DFT results

With SevenNet-l3i5 (machine-learned potential), we obtain for Fe3 Ni1 Zr2 (R3̄m) (remark: not the ground state) a single-crystal elastic constant C44 of 55.88 GPa, a ν (Hill average) of 0.305, a longitudinal sound speed in the polycrystalline material of 5.210 km s⁻¹, a shear sound speed (polycrystalline) of 2.757 km s⁻¹ and a Θ_D (elastic) of 377.4 K.
With HSE03, we obtain for Cd2 Ni1 O3 (P3̄m1) a maximum site-projected spin moment of 1.702 μB.
With BEEF-vdW, we obtain for Co3 O5 Sr2 (Immm) a theoretical band gap of 0.00 eV.
Calculations on Hf2 N2 Se1 (P6₃/mmc) ((0001) in-plane biaxial strain of +1.6%, no out-of-plane cell relaxation) with HSE06 yield a theoretical lowest direct bandgap of 2.703 eV.
With HSE06, we obtain for Al1 Lu4 Mg3 (P4/mmm) (biaxially strained by +2.4% in the (001) plane) a theoretical band gap of 0.00 eV.
With PET-OMAD-S (machine-learned potential), we obtain for Mo1 Nb2 Si4 Zr1 (R3̄m) a bulk modulus of 146 GPa.
With r²SCAN+D4, we obtain for phosphorus oxybromide (Pmn2₁) (remark: doubtful) a m_h* (harmonic average over directions) of 2.280 m_e.
Calculations on Ta7Cu6 (R-3m) with PBEsol yield a density of electronic states g(E) within roughly 0.4 eV on either side of the Fermi level of 0.770 states/eV per atom.